When a Sn–vacancy defect pair (Sn$_\text{In}$–V$_\text{Ga}$) in InGaZnO$_{4}$ (P2/m) (chemically ordered cations, lowest-energy relaxed structure in each charge state) is calculated with HSEsol (remark: not checked against measurements), the lowest principal value of the elastic dipole (positive if it expands the crystal) (charge -2, Fermi level at the valence band top) is -2.8 eV, the middle principal value of the elastic dipole (positive if it expands the crystal) (charge -2, Fermi level at the valence band top) is 4.3 eV and the highest principal value of the elastic dipole (positive if it expands the crystal) (charge -2, Fermi level at the valence band top) is 9.1 eV.
When a B interstitial in alpha-quartz SiO$_{2}$ (P3$_{2}$21) (global-minimum configuration found for each charge state) is calculated with DFT-HSE06 (remark: a doubtful state; not checked against measurements), the lowest principal value of the elastic dipole (positive if it expands the crystal) (charge +3, Fermi level at the valence band top) is -3.1 eV, the middle principal value of the elastic dipole (positive if it expands the crystal) (charge +3, Fermi level at the valence band top) is -2.3 eV and the highest principal value of the elastic dipole (positive if it expands the crystal) (charge +3, Fermi level at the valence band top) is -1.8 eV.
We ran HSEsol on an Y-for-Al substitution in wurtzite AlN (global-minimum configuration found for each charge state) (remark: not checked against measurements) and found that its lowest principal value of the elastic dipole (positive if it expands the crystal) (charge 0) is 13.0 eV, its middle principal value of the elastic dipole (positive if it expands the crystal) (charge 0) is 18.4 eV and its highest principal value of the elastic dipole (positive if it expands the crystal) (charge 0) is 18.4 eV.
When an O–O defect pair (O$_\text{i}$–O$_\text{i}$) in β-Si$_{3}$N$_{4}$ (global-minimum configuration found for each charge state) is calculated with DD-r2SCAN (remark: not checked against measurements), the lowest principal value of the elastic dipole (positive if it expands the crystal) (charge 0) is 12.6 eV, the middle principal value of the elastic dipole (positive if it expands the crystal) (charge 0) is 22.1 eV and the highest principal value of the elastic dipole (positive if it expands the crystal) (charge 0) is 28.6 eV.
We ran DFT-r2SCAN on an oxygen divacancy (V$_\text{O}$–V$_\text{O}$) in ordered Hf$_{0.5}$Zr$_{0.5}$O$_{2}$ (Pc) (ordered alloy, ground-state structure in each charge state) (remark: not checked against measurements) and found that its lowest principal value of the elastic dipole (positive if it expands the crystal) (charge 0) is -9.3 eV, its middle principal value of the elastic dipole (positive if it expands the crystal) (charge 0) is -4.0 eV and its highest principal value of the elastic dipole (positive if it expands the crystal) (charge 0) is -2.8 eV.
We ran DD-r2SCAN on Mn on Ga's site in beta-Ga2O3 (C2/m) (in its lowest form at each charge) (remark: the supercell may bias an open shell's anisotropy; not checked against measurements) and found that its lowest principal value of the elastic dipole (positive if it expands the crystal) (charge -1, Fermi level at the valence band top) is 7.3 eV, its middle principal value of the elastic dipole (positive if it expands the crystal) (charge -1, Fermi level at the valence band top) is 8.6 eV and its highest principal value of the elastic dipole (positive if it expands the crystal) (charge -1, Fermi level at the valence band top) is 10.6 eV.
We ran DD-r2SCAN on a H interstitial in cubic diamond (C) (global-minimum configuration found for each charge state) and found that its lowest principal value of the elastic dipole (positive if it expands the crystal) (charge +1, Fermi level at the valence band top) is 5.3 eV, its middle principal value of the elastic dipole (positive if it expands the crystal) (charge +1, Fermi level at the valence band top) is 5.6 eV and its highest principal value of the elastic dipole (positive if it expands the crystal) (charge +1, Fermi level at the valence band top) is 21.6 eV.
When Os on In's site in bixbyite In2O3 (Ia-3) (in its lowest form at each charge) is calculated with DFT-r2SCAN (remark: the supercell may bias an open shell's anisotropy; not checked against measurements), the lowest principal value of the elastic dipole (positive if it expands the crystal) (charge +2, Fermi level at the valence band top) is -4.0 eV, the middle principal value of the elastic dipole (positive if it expands the crystal) (charge +2, Fermi level at the valence band top) is -4.0 eV and the highest principal value of the elastic dipole (positive if it expands the crystal) (charge +2, Fermi level at the valence band top) is -1.0 eV.
We ran DFT-HSE06 on a N–N defect pair (N$_\text{O}$–N$_\text{O}$) in A-La$_{2}$O$_{3}$ (global-minimum configuration found for each charge state) (remark: the supercell may bias an open shell's anisotropy; not checked against measurements) and found that its lowest principal value of the elastic dipole (positive if it expands the crystal) (charge +2, Fermi level at the valence band top) is 11.6 eV, its middle principal value of the elastic dipole (positive if it expands the crystal) (charge +2, Fermi level at the valence band top) is 12.0 eV and its highest principal value of the elastic dipole (positive if it expands the crystal) (charge +2, Fermi level at the valence band top) is 13.3 eV.
We ran DD-r2SCAN on Si on Al's site next to a vacancy of Al in alpha-Al2O3 (R-3c) (in its lowest form at each charge) (remark: the supercell may bias an open shell's anisotropy; not checked against measurements) and found that its lowest principal value of the elastic dipole (positive if it expands the crystal) (charge 0) is -4.3 eV, its middle principal value of the elastic dipole (positive if it expands the crystal) (charge 0) is -1.8 eV and its highest principal value of the elastic dipole (positive if it expands the crystal) (charge 0) is 4.5 eV.
When a B–Fe defect pair (B$_\text{Si}$–Fe$_\text{i}$) in diamond cubic Si (global-minimum configuration found for each charge state) is calculated with DFT-r2SCAN, the lowest principal value of the elastic dipole (positive if it expands the crystal) (charge 0) is -9.9 eV, the middle principal value of the elastic dipole (positive if it expands the crystal) (charge 0) is -7.5 eV and the highest principal value of the elastic dipole (positive if it expands the crystal) (charge 0) is -7.5 eV.
We ran DFT-HSE06 on O on N's site next to a vacancy of Ga in wurtzite GaN (P63mc) (in its lowest form at each charge) (remark: the spin is unsure; not checked against measurements) and found that its lowest principal value of the elastic dipole (positive if it expands the crystal) (charge 0) is 1.8 eV, its middle principal value of the elastic dipole (positive if it expands the crystal) (charge 0) is 2.0 eV and its highest principal value of the elastic dipole (positive if it expands the crystal) (charge 0) is 5.8 eV.
When B on Si's site next to a vacancy of C in 4H-SiC (P63mc) (in its lowest form at each charge) is calculated with DFT-HSE06 (remark: not checked against measurements), the lowest principal value of the elastic dipole (positive if it expands the crystal) (charge -1, Fermi level at the valence band top) is -27.3 eV, the middle principal value of the elastic dipole (positive if it expands the crystal) (charge -1, Fermi level at the valence band top) is -6.1 eV and the highest principal value of the elastic dipole (positive if it expands the crystal) (charge -1, Fermi level at the valence band top) is 4.3 eV.
We ran DD-r2SCAN on C on O's site in monoclinic HfO2 (P21/c) (in its lowest form at each charge) (remark: the supercell may bias an open shell's anisotropy; not checked against measurements) and found that its lowest principal value of the elastic dipole (positive if it expands the crystal) (charge +3, Fermi level at the valence band top) is -8.0 eV, its middle principal value of the elastic dipole (positive if it expands the crystal) (charge +3, Fermi level at the valence band top) is 0.6 eV and its highest principal value of the elastic dipole (positive if it expands the crystal) (charge +3, Fermi level at the valence band top) is 7.4 eV.
We ran RPBE on a N-for-Si substitution in α-MoSi$_{2}$ (I4/mmm) (remark: not checked against measurements) and found that its lowest principal value of the elastic dipole (positive if it expands the crystal) is -8.7 eV, its middle principal value of the elastic dipole (positive if it expands the crystal) is -8.7 eV and its highest principal value of the elastic dipole (positive if it expands the crystal) is 12.2 eV.
When an Al-for-Si substitution in FeSi-type CoSi is calculated with DFT-r2SCAN (remark: not checked against measurements), the lowest principal value of the elastic dipole (positive if it expands the crystal) is 2.7 eV, the middle principal value of the elastic dipole (positive if it expands the crystal) is 2.7 eV and the highest principal value of the elastic dipole (positive if it expands the crystal) is 5.4 eV.
We ran DFT-HSE06 on Al on the As site in zinc-blende AlAs (F$\bar{4}$3m) (global-minimum configuration found for each charge state) (remark: not checked against measurements) and found that its lowest principal value of the elastic dipole (positive if it expands the crystal) (charge 0) is 2.6 eV, its middle principal value of the elastic dipole (positive if it expands the crystal) (charge 0) is 3.6 eV and its highest principal value of the elastic dipole (positive if it expands the crystal) (charge 0) is 8.4 eV.
We ran DFT-HSE06 on a N–vacancy defect pair (N$_\text{O}$–V$_\text{Mg}$) in B1 MgO (global-minimum configuration found for each charge state) (remark: the supercell may bias an open shell's anisotropy; not checked against measurements) and found that its lowest principal value of the elastic dipole (positive if it expands the crystal) (charge -1, Fermi level at the valence band top) is 3.0 eV, its middle principal value of the elastic dipole (positive if it expands the crystal) (charge -1, Fermi level at the valence band top) is 3.0 eV and its highest principal value of the elastic dipole (positive if it expands the crystal) (charge -1, Fermi level at the valence band top) is 10.0 eV.
We ran DFT-r2SCAN on an As interstitial in α-CaF$_{2}$ (at the energy minimum of the migration path) (remark: a rival form or path lies close; not checked against measurements) and found that its lowest principal value of the elastic dipole (positive if it expands the crystal) (charge -1, Fermi level at the valence band top) is 14.8 eV, its middle principal value of the elastic dipole (positive if it expands the crystal) (charge -1, Fermi level at the valence band top) is 15.9 eV and its highest principal value of the elastic dipole (positive if it expands the crystal) (charge -1, Fermi level at the valence band top) is 31.9 eV.
When a Si-for-Sn substitution in rutile SnO$_{2}$ (P4$_{2}$/mnm) (global-minimum configuration found for each charge state) is calculated with DFT-HSE06 (remark: the supercell may bias an open shell's anisotropy; not checked against measurements), the lowest principal value of the elastic dipole (positive if it expands the crystal) (charge +1, Fermi level at the valence band top) is -21.6 eV, the middle principal value of the elastic dipole (positive if it expands the crystal) (charge +1, Fermi level at the valence band top) is -18.4 eV and the highest principal value of the elastic dipole (positive if it expands the crystal) (charge +1, Fermi level at the valence band top) is -8.8 eV.
We ran RPBE on a substitutional Ag impurity in alpha-Ti (P6$_{3}$/mmc) (remark: the same calculation in PBEsol missed its lab check) and found that its lowest principal value of the elastic dipole (positive if it expands the crystal) is -0.6 eV, its middle principal value of the elastic dipole (positive if it expands the crystal) is -0.6 eV and its highest principal value of the elastic dipole (positive if it expands the crystal) is 1.1 eV.
When a Cu interstitial in zircon-type HfSiO$_{4}$ (at the energy minimum of the migration path) is calculated with DFT-HSE06 (remark: the supercell may bias an open shell's anisotropy; not checked against measurements), the lowest principal value of the elastic dipole (positive if it expands the crystal) (charge +2, Fermi level at the valence band top) is 7.3 eV, the middle principal value of the elastic dipole (positive if it expands the crystal) (charge +2, Fermi level at the valence band top) is 11.1 eV and the highest principal value of the elastic dipole (positive if it expands the crystal) (charge +2, Fermi level at the valence band top) is 15.8 eV.
We ran DFT-r2SCAN on a Ti–vacancy defect pair (Ti$_\text{Y}$–V$_\text{Y}$) in C-type Y$_{2}$O$_{3}$ (at the energy minimum of the migration path) (remark: a rival form or path lies close; not checked against measurements) and found that its lowest principal value of the elastic dipole (positive if it expands the crystal) (charge -2, Fermi level at the valence band top) is -9.3 eV, its middle principal value of the elastic dipole (positive if it expands the crystal) (charge -2, Fermi level at the valence band top) is -3.6 eV and its highest principal value of the elastic dipole (positive if it expands the crystal) (charge -2, Fermi level at the valence band top) is 2.9 eV.
When a Nb-for-Zr substitution in monoclinic ZrO$_{2}$ (global-minimum configuration found for each charge state) is calculated with DFT-HSE06 (remark: not checked against measurements), the lowest principal value of the elastic dipole (positive if it expands the crystal) (charge +1, Fermi level at the valence band top) is -8.6 eV, the middle principal value of the elastic dipole (positive if it expands the crystal) (charge +1, Fermi level at the valence band top) is -5.2 eV and the highest principal value of the elastic dipole (positive if it expands the crystal) (charge +1, Fermi level at the valence band top) is -1.8 eV.